DFT results

## an O vacancy near the interface of amorphous La2O3 on amorphous HfO2, 3.2 Å into the amorphous HfO2 from interface 2, at a site bonded to 3 Hf
hybrid DFT (HSE06) results
remark: one site in one model; the glass itself may hold the carrier; this method missed its lab check; includes rebonding
vertical trap level E_T − E_V(a-La₂O₃) for charge 0 → -1: 4.86 eV
relaxation energy after the vertical transition from charge 0 to -1: 0.82 eV
vertical trap level E_T − E_V(a-La₂O₃) for charge -1 → 0: 3.25 eV
relaxation energy after the vertical transition from charge -1 to 0: 0.79 eV
configuration coordinate displacement ΔQ for the 0/-1 transition: 11.9 amu^½ Å

## In₂O₃ with an amorphous structure, O atom (neighbours In at 2.21 Å (which has 6 O), In at 2.28 Å (6 O), In at 2.30 Å (5 O), In at 2.32 Å (4 O); 2.46 Å from the defect) at an O vacancy with one H 3.3 Å away (charge 0; as H on metal; the missing O was bonded to 3 In; the metals nearest to the vacant site are In at 1.6 Å, In at 2.1 Å, In at 2.4 Å, In at 3.1 Å and In at 3.8 Å)
DFT (r2SCAN) results
remark: a learned potential made the glass; this form is never the stable one in HSE06
integrated s spin density within the atom's PAW sphere: 0.005 electrons
spin-up minus spin-down p occupancy of the atom's PAW sphere: 0.055 electrons

## SiO₂/GaN (polar faces), Si atom (bonded to 3 O at 1.63 to 1.64 Å and 1 Si at 2.37 Å; 1.4 Å from the defect's centre; 2.6 Å into the amorphous SiO2 from the interface at the Ga face (0001) of GaN) at an O vacancy (charge 0; 2.5 Å into the amorphous SiO2 from the interface at the Ga face (0001) of GaN) in a stack
PBEsol ΔSCF on HSE06 geometries results
remark: atoms' shifts narrowly missed their lab check; one small model of the interface; the frozen core made Si's shifts 12% too large in test molecules
ΔE_B(Si 2p) referenced to the average line position inside the a-SiO₂ layer without the defect: -1.12 eV
silicon 2p chemical shift excluding final-state screening, referred to the average photoemission line inside the amorphous SiO₂ film without the defect: -0.49 eV
final-state term in ΔE_B(Si 2p), taking the interior mean of the defect-free amorphous SiO₂ as zero: -0.63 eV

## amorphous Ga-Zn-O with Ga:Zn = 1:1, O atom (neighbours Ga at 1.87 Å (which has 4 O), Zn at 1.97 Å (4 O), Zn at 2.05 Å (4 O), Zn at 2.07 Å (4 O)), pristine, quenched model 7, 1 eV broadening, energies calibrated against the measured ZnO peak
r2SCAN with half a core hole results
remark: such values missed their lab check; a learned potential made the glass
onset energy of the oxygen K-edge NEXAFS spectrum at the 0.25 Mb level: 532.80 eV
absorption-weighted mean photon energy ⟨E⟩ at the O K edge from 528 to 548 eV: 538.89 eV
O K-edge XAS peak position (only peak): 537.0 eV

## bare W(110), C atom (bonded to H and 2 C, and to 2 W of the surface; C-C 1.45 to 1.47 Å, C-surface W 2.37 to 2.52 Å) of intact adsorbed benzotriazole, coverage 0.88 per nm²
r2SCAN+rVV10 results
bond length d(C-H): 1.11 Å
perpendicular height above the outermost heavy atom of the adsorbate-free substrate: 1.9 Å

## Si(111), with one H on each top Si atom, etch step (*Si)SiBr3 + HBr(g) → *SiH + SiBr4(g) (HBr breaking the last Si-Si back bond; once the site has reacted with 2 HBr), 1.15 nm² cell
r2SCAN+rVV10 results
remark: its k-points omit Γ, so the gap may be too wide; may include the relief of strain in an etched pit
calculated thin-slab E_gap incl. surface states after reaction and desorption of any volatile product: 1.50 eV

## Ge(110) surface with each topmost Ge atom bonded to one H atom, etch step (*Ge)(*GeH)2Ge• + BCl3(g) → (*Ge)(*GeH)2GeCl + BCl2(g) (the dangling bond taking Cl from BCl3), simulation cell of 1.36 nm²
HSE06-D3(BJ)//r2SCAN+rVV10 with a ωB97M-V cluster correction results
remark: not checked against measurements
energy change on adsorption of the intact reactant (negative if bound): -0.39 eV
ΔE (separated reactants → separated products): 1.38 eV

## GaN(0001) with three OH and one H₂O per four outermost Ga atoms, one on each, surface O atom (bonded to H and Ga, and to Al of the adsorbate; donating an H bond to O; level with the adsorbate-free surface's top heavy atom; one of 2 alike) beside the adsorbed product of the step O-H* + AlMe3 → O-AlMe2* + CH4, surface coverage 0.95 nm⁻²
r2SCAN ΔSCF on r2SCAN+rVV10 geometries results
remark: its lab check passed, but had no case like this; the slab has an unscreened polarization field; the surface is metastable, as it has a lower form; the slab's own field lowers the top's lines by roughly 0.2 eV against the substrate's; the product may have lower forms
O 1s binding energy (referenced to the vacuum level of the adsorbate-free surface, calibrated to one measured line): 536.99 eV